DFT results

detailed balance with unit sticking on rev-vdW-DF2 predicts that PF₃/RhAl(110) with mixed Al/Rh termination (remark: this method missed its lab check on binding energies) has a log10 of the rate constant for desorption in s⁻¹ at 200 °C of -1.0, a log10 of the rate constant for desorption in s⁻¹ at 300 °C of 2.0 and a log10 of the rate constant for desorption in s⁻¹ at 400 °C of 4.1.

rev-vdW-DF2 on r2SCAN+rVV10 geometries gives the reaction Al-O + H2S → Al-SH + H-O of one molecule with one Al-O bond in amorphous Al2O3 (at one 1.82 Å bond picked as typical, with the attacked Al bonded to 5 O, and the leaving O to 3 Al at angles of 118° and 132° to the bond) (remark: not checked against measurements; a learned potential made the glass; other bonds change too; the search is unsure in glasses with a metal; includes a lasting rearrangement of the glass) an insertion energy of the intact molecule from the gas phase to a site beside the bond in the empty glass of 4.28 eV.

rev-vdW-DF2 gives an in-plane Se divacancy in free-standing monolayer InSe (remark: such values missed their lab check) an E(+2/+1) - E_VBM of -0.27 eV, an E_CBM - E(+2/+1) of 1.74 eV, a vacuum-referenced (+2/+1) charge transition level of -6.43 eV, an E(+1/0) - E_VBM of 0.16 eV, an E_CBM - E(+1/0) of 1.30 eV and a vacuum-referenced (+1/0) charge transition level of -5.99 eV.

r2SCAN+rVV10 gives one H2 molecule in non-crystalline sp² BN (site of lowest insertion energy in one supercell, nearest atom of the unperturbed glass 2.99 Å from its center, tightest contact H–N 2.99 Å) (remark: not checked against measurements; the glass is a bond-switching model; for the intact gas, which may also react with the glass) an energy of solution from the gas phase (negative if energetically favourable) of -0.18 eV and a zero-point energy (ZPE) contribution to the energy of solution of 0.06 eV.

r2SCAN-D4//ωB97X-D3(BJ) predicts that the gas-phase DEA reaction VO₂Cl + e⁻ → VOCl + O⁻ (remark: not checked against measurements) has a reaction threshold energy from thermochemistry at 0 K of 4.52 eV.

PBEsol on r2SCAN geometries gives Ga on Si's site at the single Shockley stacking fault (4,2) on (0001) in SiC (P6₃mc) (6H stacking, Zhdanov indices ordered towards the Si face, total charge -1 e) (remark: not checked against measurements) a dopant segregation energy at the site closest to the fault plane, taken from the side of the polar fault with the lower dopant energy, negative values meaning segregation is favored of 0.013 eV and a minimum segregation energy over sites near the planar fault, for the side of the polar fault on which the defect has the lower energy, negative if bound to the fault of -0.042 eV.

r2SCAN molecular dynamics predicts that one impact of a neutral 25 eV Ar atom on bare monoclinic HfO2(-111) (incident along the normal, aimed at a point 0.1 Å from the middle of the widest gap between the top atoms, on a line that passes 0.30 Å from O 2.0 Å below the top and 1.78 Å from Hf 1.5 Å below the top, slab at 0 K, depths below the host's highest atom, negative above it) (remark: one trajectory, not a mean) has a nearest-neighbor distance of the projectile at t = 35.3 fs of 1.73 angstrom, a nearest-neighbor distance of the projectile at t = 55.5 fs of 1.97 angstrom, a nearest-neighbor distance of the projectile at t = 68 fs of 2.30 angstrom, a nearest-neighbor distance of the projectile at t = 80.2 fs of 2.51 angstrom, a nearest-neighbor distance of the projectile at t = 102.2 fs of 3.31 angstrom and a nearest-neighbor distance of the projectile at t = 113 fs of 3.72 angstrom.

r²SCAN gives a near-interface O vacancy in HfO₂/SiO₂/strained Si₀.₇₅Ge₀.₂₅(001) (in-plane lattice constant of Si) (2.6 Å into the amorphous SiO2 from interface 1, the upper (001) face of Si0.75Ge0.25 against SiO2, total charge +1, reaction: among the atoms of Si-H-Si, a step that breaks Si-H and forms O-H) (remark: one path at one site in one model; not checked against measurements) a reaction energy, ΔE of 1.18 eV.